Pd5PtAs (space group P4/mmm, no. 123) by DFT-r2SCAN → energy of formation -0.22 eV/atom
La2Co2PbGe3Si2 (space group Iba2) by DFT-r2SCAN → energy of formation -0.47 eV/atom
AlS2 (space group P-1, no. 2) by rev-vdW-DF2 → energy of formation -0.91 eV/atom
MgSnPb2Te4 (space group R-3m, no. 166) by DFT-HSE06 (remark: doubtful: it includes the strain energy of another functional's geometry) → energy of formation -0.53 eV/atom